compound	space group	method	electronic DOS at the Fermi energy [per eV per atom]
CrGeSe4	C2/m	r2SCAN+rVV10	0.43